formula  symmetry  functional  result
rhombohedral Sr₃Bi₂ (tristrontium dibismuthide)  R-3c  GGA-PBEsol  harmonic average of the effective mass of holes over crystal directions 0.220 m₀; arithmetic mean of the Voigt and Reuss shear moduli 7.75 GPa; aggregate Young's modulus Y (VRH) 20.98 GPa; elastic tensor component C11 40.21 GPa; elastic tensor component C12 23.72 GPa; elastic tensor component C13 19.05 GPa
orthorhombic ordered Sc₀.₆Ga₀.₂Al₀.₂N  Imm2  GGA-PBEsol  harmonic average of the effective mass of holes over crystal directions 0.427 m₀; arithmetic mean of the Voigt and Reuss shear moduli 142.9 GPa; aggregate Young's modulus Y (VRH) 351.4 GPa; Poisson's ratio from the Hill-averaged bulk and shear moduli 0.230; polycrystalline P-wave velocity 9.169 km/s